Computed values

| Compound | Case | Functional | Remark | Result |
|---|---|---|---|---|
| gaseous Ta(OH)4⁻ | singlet, anion of: tetrahydroxotantalum | ωB97X-D3(BJ) | - | zero-point vibrational energy (ZPVE) 1.366 eV |
| gaseous Al(NCO)⁻ | doublet, anion of: (isocyanato)aluminium | ωB97X-D3(BJ) | more diffuse functions might bind the anion more | zero-point vibrational energy (ZPVE) 0.344 eV; smallest harmonic wavenumber 60 1/cm; largest harmonic wavenumber 2310 1/cm |
| gaseous GaHCl | name: chlorohydridogallium | ωB97X-D3(BJ) | - | zero-point vibrational energy (ZPVE) 0.171 eV |
| gaseous Ni(EtCp)2 | name: bis(ethylcyclopentadienyl)nickel | ωB97X-D3(BJ) | - | zero-point vibrational energy (ZPVE) 7.683 eV |
| gaseous OsH | name: osmium monohydride | ωB97X-D3(BJ) | - | zero-point vibrational energy (ZPVE) 0.139 eV; harmonic vibrational frequency 2245 1/cm |
| gaseous Hf(NH2)(NMe2)2 | name: amidobis(dimethylamido)hafnium | ωB97X-D3(BJ) | - | zero-point vibrational energy (ZPVE) 5.101 eV |
| gaseous MoBr | name: molybdenum monobromide | ωB97X-D3(BJ) | - | zero-point vibrational energy (ZPVE) 0.017 eV; harmonic vibrational frequency 276 1/cm |
| gaseous B(GeH3)Cl2 | name: dichloro(germyl)borane | ωB97X-D3(BJ) | - | zero-point vibrational energy (ZPVE) 0.817 eV; largest harmonic wavenumber 2196 1/cm |
| gaseous Ta(O)Me⁻ | doublet, anion of: methyloxotantalum | ωB97X-D3(BJ) | - | zero-point vibrational energy (ZPVE) 0.970 eV; smallest harmonic wavenumber 105 1/cm; largest harmonic wavenumber 3110 1/cm |
| gaseous ZnCl(NiPr2)⁻ | doublet, anion of: chloro(diisopropylamido)zinc | ωB97X-D3(BJ) | - | zero-point vibrational energy (ZPVE) 5.298 eV |
| gaseous AgH⁺ | doublet, cation of: silver monohydride | ωB97X-D3(BJ) | - | zero-point vibrational energy (ZPVE) 0.068 eV; harmonic vibrational frequency 1092 1/cm |
| gaseous GaCl2 | name: gallium dichloride | ωB97X-D3(BJ) | - | zero-point vibrational energy (ZPVE) 0.058 eV |
| gaseous [(ZnF2)2]⁻ | doublet, rearranged, anion of: zinc difluoride dimer | ωB97X-D3(BJ) | - | zero-point vibrational energy (ZPVE) 0.213 eV; smallest harmonic wavenumber 103 1/cm; largest harmonic wavenumber 570 1/cm |
| gaseous YMeCl2 | name: dichloro(methyl)yttrium | ωB97X-D3(BJ) | - | zero-point vibrational energy (ZPVE) 0.958 eV; largest harmonic wavenumber 3096 1/cm |
| gaseous Sn(OEt)⁺ | singlet, cation of: ethoxotin | ωB97X-D3(BJ) | - | zero-point vibrational energy (ZPVE) 1.912 eV |
| gaseous W(CO)(PH3)⁺ | sextet, cation of: carbonyl(phosphine)tungsten | ωB97X-D3(BJ) | - | zero-point vibrational energy (ZPVE) 0.948 eV; smallest harmonic wavenumber 44 1/cm; largest harmonic wavenumber 2540 1/cm |
| gaseous BF(NH2)⁺ | singlet, cation of: amidofluoroboron | ωB97X-D3(BJ) | - | zero-point vibrational energy (ZPVE) 0.866 eV; smallest harmonic wavenumber 374 1/cm; largest harmonic wavenumber 3588 1/cm |
| gaseous [(AlMe2Cl)2]⁺ | doublet, cation of: chlorodimethylaluminium dimer | ωB97X-D3(BJ) | - | zero-point vibrational energy (ZPVE) 3.977 eV |
| gaseous HfCl(OEt) | name: chloro(ethoxo)hafnium | ωB97X-D3(BJ) | - | zero-point vibrational energy (ZPVE) 1.947 eV |
| gaseous RhMeCl2⁻ | doublet, anion of: dichloro(methyl)rhodium | ωB97X-D3(BJ) | - | zero-point vibrational energy (ZPVE) 1.030 eV; largest harmonic wavenumber 3132 1/cm |
| gaseous Me-amd⁻ | singlet, anion of: the neutral radical of the N,N'-dimethylacetamidinato ligand | ωB97X-D3(BJ) | - | zero-point vibrational energy (ZPVE) 3.479 eV |
| gaseous ZnCl(OEt) | name: chloro(ethoxo)zinc | ωB97X-D3(BJ) | - | zero-point vibrational energy (ZPVE) 1.944 eV |
| gaseous V(NMe2)⁺ | quartet, cation of: (dimethylamido)vanadium | ωB97X-D3(BJ) | - | zero-point vibrational energy (ZPVE) 2.224 eV |
| gaseous CuMe2 | name: dimethylcopper | ωB97X-D3(BJ) | - | zero-point vibrational energy (ZPVE) 1.887 eV |
| gaseous SiMe2(NEtMe)⁺ | singlet, cation of: (ethylmethylamido)dimethylsilicon | ωB97X-D3(BJ) | - | zero-point vibrational energy (ZPVE) 5.096 eV |
| gaseous AsEt2⁺ | singlet, cation of: diethylarsenic | ωB97X-D3(BJ) | - | zero-point vibrational energy (ZPVE) 3.570 eV |
| gaseous Ir(acac)(chd) | name: (acetylacetonato)(1,3-cyclohexadiene)iridium | ωB97X-D3(BJ) | - | zero-point vibrational energy (ZPVE) 6.553 eV |
| gaseous ClF⁻ | doublet, anion of: chlorine monofluoride | ωB97X-D3(BJ) | - | zero-point vibrational energy (ZPVE) 0.021 eV; harmonic vibrational frequency 337 1/cm |
| gaseous SiCl2(OtBu) | name: (tert-butoxo)dichlorosilicon | ωB97X-D3(BJ) | - | zero-point vibrational energy (ZPVE) 3.563 eV |
| gaseous RuO2(OH)⁻ | singlet, anion of: hydroxodioxoruthenium | ωB97X-D3(BJ) | - | zero-point vibrational energy (ZPVE) 0.526 eV; smallest harmonic wavenumber 213 1/cm; largest harmonic wavenumber 3840 1/cm |
| gaseous SnCl2(py)⁻ | doublet, anion of: dichloro(pyridine)tin | ωB97X-D3(BJ) | - | zero-point vibrational energy (ZPVE) 2.431 eV |
| gaseous PN⁻ | doublet, anion of: phosphorus mononitride | ωB97X-D3(BJ) | - | zero-point vibrational energy (ZPVE) 0.076 eV; harmonic vibrational frequency 1223 1/cm |